Simulation summary

The (001) surface of Sc2Hf2ZrN5 (I4/mmm) was studied in r2SCAN, where its WF equals 1.80 eV. A (102)-oriented surface of ReV2 (I4/mmm, No. 139) was studied in LDA, where its WF equals 4.66 eV. Within r2SCAN, the (0001) surface of CaCu3 (R-3m) is found to have a WF of 2.70 eV. A (132)-oriented surface of Sc3LaO5 (Cmcm, No. 63) was studied in r2SCAN, where its WF equals 2.56 eV. A (111)-oriented surface of BiHgSr2 (P4/mmm, No. 123) was studied in r²SCAN+rVV10, where its WF equals 3.09 eV. Within r2SCAN, a (10-12)-oriented surface of Hf2YN3 (P-3m1, No. 164) is found to have a WF of 1.77 eV. Within r2SCAN, a (110)-oriented surface of AlMnSi (I4mm, No. 107) (non-spin-polarized) is found to have a WF of 4.30 eV. Within r2SCAN, a (101)-oriented surface of TiAs2 (I4/mcm, No. 140) is found to have a WF of 4.85 eV. Within r2SCAN, a (01-18)-oriented surface of TaZrC2 (R-3m, No. 166) is found to have a WF of 3.40 eV. A (20-1)-oriented surface of OsRu2Zr3B3 (P2/m, No. 10) was studied in r2SCAN, where its WF equals 4.18 eV. A (11-21)-oriented surface of Ag3As2O6 (P63/mcm, No. 193) was studied in r2SCAN, where its WF equals 4.87 eV. Within r2SCAN, a (10-11)-oriented surface of PtLiSb2 (P-3m1, No. 164) is found to have a WF of 4.02 eV. The (121) surface of NaPd3Ge2 (Imma) was studied in r2SCAN, where its WF equals 4.30 eV. A (211)-oriented surface of Co2BaP4 (I4/mmm, No. 139) was studied in r2SCAN, where its WF equals 3.82 eV. A (001)-oriented surface of Pt2Hf (I4/mmm, No. 139) was studied in r2SCAN, where its WF equals 4.79 eV. Within r2SCAN, the (001) surface of RePt2 (Immm) is found to have a WF of 5.41 eV. Within r²SCAN+rVV10, a (10-12)-oriented surface of HgK2 (P63/mmc, No. 194) is found to have a WF of 2.13 eV. Within r2SCAN, a (001)-oriented surface of MoNbAs2S4 (P21/c, No. 14) is found to have a WF of 6.22 eV. The (112) surface of TiNbAl2 (I4/mmm) was studied in PBEsol, where its WF equals 4.54 eV. Within LDA, the (130) surface of MAB phase Mo2AlB2 (Cmmm) is found to have a WF of 5.07 eV. A (112)-oriented surface of MgNdSi2 (I41/amd, No. 141) was studied in r2SCAN, where its WF equals 3.75 eV. A (101)-oriented surface of Hf2Sc2SrN5 (C2/m, No. 12) was studied in r2SCAN, where its WF equals 1.78 eV. Within r2SCAN, a (0001)-oriented surface of Ru2B (P-3m1, No. 164) is found to have a WF of 4.93 eV. A (100)-oriented surface of Ga2ZnTi (Pmma, No. 51) was studied in r2SCAN, where its WF equals 4.09 eV.